{"formula": "Sn3GeSe4", "sg": "P21, monoclinic", "case": "nonmagnetic calculation", "xc": "r2SCAN+rVV10", "heat of formation [eV per atom]": -0.41}
{"formula": "Mo3CP", "sg": "Cmcm, orthorhombic", "case": "(130) facet", "xc": "r²SCAN", "electron work function [eV]": 4.32}
{"formula": "Th2CsTe3", "sg": "P4/mmm, tetragonal", "xc": "r²SCAN", "G-modulus [GPa]": 33, "modulus of elasticity in tension [GPa]": 80}
{"formula": "AlNiEr", "sg": "P-62m, hexagonal", "xc": "r²SCAN", "G-modulus [GPa]": 39, "modulus of elasticity in tension [GPa]": 104}
{"formula": "BaPbTe2", "sg": "Fd-3m", "xc": "HSE", "theoretical Eg^dir [eV]": 2.55}
{"formula": "Al5MnEr6O18", "sg": "P21, monoclinic", "xc": "r2SCAN0", "density [g/cm^3]": 8.19, "formation energy with respect to competing phases [meV/atom]": 17}
{"formula": "Hf3CO", "sg": "R3m, rhombohedral", "xc": "r²SCAN", "atomic volume [Å³ per atom]": 14.3}
{"formula": "MoMgSrBaO6", "sg": "F-43m, cubic", "xc": "r²SCAN", "density [g/cm^3]": 5.72, "formation energy with respect to competing phases [meV/atom]": 10, "cohesive energy of the solid [eV per atom]": 5.71}
{"formula": "CsCuTeS3", "sg": "P213", "case": "(211) surface", "xc": "r2SCAN+rVV10", "remark": "may be polar", "γ_surf [J/m²]": 0.33}
{"formula": "ZrAl2O5", "sg": "Cmcm, orthorhombic", "xc": "r²SCAN", "atomic volume [Å³ per atom]": 11.1}
{"formula": "aluminum (Al)", "sg": "Pm, monoclinic", "xc": "r²SCAN", "heat of formation [eV per atom]": 0.07}
{"formula": "Na2Sr4O10", "sg": "C2/m, monoclinic", "case": "(101) facet", "xc": "r²SCAN", "γ_surf [J/m²]": 0.29}
{"formula": "CaTlB5O10", "sg": "P21/c, monoclinic", "case": "(10-1) facet", "xc": "r²SCAN", "γ_surf [J/m²]": 0.90}
{"formula": "Nb6Li5KO12", "sg": "P-3m1, trigonal", "xc": "r²SCAN", "heat of formation [eV per atom]": -2.56}
{"formula": "Ta2K4Se9", "sg": "P-1, triclinic", "xc": "r²SCAN", "heat of formation [eV per atom]": -1.08}
{"formula": "ZrBa2Se2S2", "sg": "I4/mmm, tetragonal", "xc": "HSE", "theoretical Eg^dir [eV]": 1.09, "theoretical band gap with SOC [eV]": 0.98}
{"formula": "BiRh2Te3", "sg": "P-3m1", "xc": "r2SCAN+D4", "magnetization M [μ_B/atom]": 0.00}
{"formula": "KCaBiF6", "sg": "Cmcm", "case": "(130) surface", "xc": "r²SCAN", "γ_surf [J/m²]": 0.38}
{"formula": "ZrInCuS3", "sg": "Pnma, orthorhombic", "xc": "r²SCAN", "atomic volume [Å³ per atom]": 22.0}
{"formula": "HgSe", "sg": "Pmma", "xc": "r2SCAN+rVV10", "heat of formation [eV per atom]": -0.11, "lab value": "HgSe (F-43m): formation enthalpy = -10.35 kcal/mol (298 K)"}
{"formula": "PdMg2GeO6", "sg": "R3, rhombohedral", "case": "(0001) facet", "xc": "r2SCAN+rVV10", "γ_surf [J/m²]": 1.25}
{"formula": "Mg4Se3Br2", "sg": "Fdd2, orthorhombic", "case": "Li-for-Mg substitution (Li_Mg)", "xc": "r2SCAN+rVV10, against HSE06's band edges", "acceptor transition level of the dopant relative to the valence-band maximum [eV]": 0.43, "depth of the defect's deepest level from the nearer band edge [eV]": 0.43}
{"formula": "AuLa2KO4", "sg": "P-3m1, trigonal", "case": "H interstitial (H_i)", "xc": "the study of a defect (r2SCAN, against HSE06's band edges)", "E_f(defect) at EF = (EV + EC)/2 for the most favorable chemical potentials [eV]": 1.43}
{"formula": "AlBeAgSe3", "sg": "P21, monoclinic", "case": "carriers: holes", "xc": "HSE", "minimum effective mass of holes over all directions at the HSE06 level [m_0]": 0.83, "HSE06 hole effective mass along the heaviest direction [m_0]": 2.01, "assured hole DOS mass mdh calculated with the HSE06 hybrid functional [m_0]": 0.95, "hole Fermi surface complexity factor (HSE06)": 1.0, "assured HSE06 complexity factor for holes": 0.9, "minimum vertical separation between the two highest valence bands near the VBM (HSE06) [eV]": 0.05}
{"formula": "NiMgSb2O7", "sg": "P-1, triclinic", "xc": "r2SCAN+U", "density [g/cm^3]": 5.90, "formation energy with respect to competing phases [meV/atom]": 64}
{"formula": "Ni2KP4", "sg": "I4/mmm, tetragonal", "case": "(211) facet, nonmagnetic calculation", "xc": "GGA-PBEsol", "γ_surf [J/m²]": 0.76}
{"formula": "CaAc2ZrTe6", "sg": "P21/c", "case": "(11-2) surface", "xc": "r2SCAN+rVV10", "γ_surf [J/m²]": 0.58}
{"formula": "Dy3CdO2B2H8Br4F", "sg": "P3, trigonal", "xc": "r2SCAN+rVV10", "density [g/cm^3]": 5.46}
{"formula": "Mg5InBi4", "sg": "P-3m1", "case": "(01-12) surface", "xc": "r2SCAN+rVV10", "γ_surf [J/m²]": 0.46}
{"formula": "Ba8Hf3Sb4O24", "sg": "Pm-3m", "case": "(210) surface", "xc": "r²SCAN", "remark": "may be polar", "γ_surf [J/m²]": 1.39}
{"formula": "Ir4NdB4", "sg": "P42/n, tetragonal", "xc": "r²SCAN", "heat of formation [eV per atom]": -0.63}
{"formula": "GaMo3Si5", "sg": "Fmm2, orthorhombic", "case": "(001) facet", "xc": "r²SCAN", "γ_surf [J/m²]": 2.17}